Computed values

Compound, Functional, Result
high-k/metal gate stack of TiN over 1.2 nm HfO2 over 0.5 nm SiO2 with 3 C incorporated in the oxygen plane, GGA-PBE, separation work 8.66 J m-2
"CoSi2 on Si, type B, doped to 2.5 × 10²⁰ cm⁻³", PBE, separation work 2.79 J m-2; Fermi level depth in the slab's bands 0.00 eV; log₁₀ of the contact resistivity for p-type doping -8.89 Ω cm²
TiC electrode on a HfO2/SiO2 gate dielectric (2.5 nm/0.7 nm) with 3 oxygen-plane and 4 contact-plane vacancies and the second plane containing 3 nitrogen and 1 oxygen, GGA-PBEsol, separation work 10.9 J m-2